DFT results

1. one F atom replacing one O atom in amorphous In-Zn oxide (In:Zn atomic ratio 1:2), at an O site originally bonded to Zn at 1.95 Å, In at 2.15 Å, In at 2.23 Å, Zn at 2.46 Å, In at 2.48 Å: r2SCAN (remark: a learned potential made the glass; not checked against measurements; one site in one model) ΔE_rxn of O vacancy filling (½F2 reference, charge +2 → +1, EF = EC, negative when favored) -3.77 eV
2. one Cl atom replacing one O atom in amorphous In-Ga oxide (In:Ga atomic ratio 3:1), mean across sites: DD-PBE0 (remark: a learned potential made the glass; not checked against measurements; the sites that gave a value needn't be typical) ΔE_rxn of O vacancy filling (½Cl2 reference, charge 0 → +1, EF = EC, negative when favored) -1.52 eV
3. one Cl atom replacing one O atom in amorphous In-Ga-Zn oxide (In:Ga:Zn atomic ratio 1:3:2), fourfold-coordinated O site, originally 1.79 Å from Ga, 1.94 and 2.10 Å from two Zn, 2.41 Å from In: DD-PBE0 (remark: a learned potential made the glass; not checked against measurements; one site in one model; includes a lasting rearrangement of the glass) ΔE_rxn of O vacancy filling (½Cl2 reference, charge 0 → +1, EF = EC, negative when favored) 0.09 eV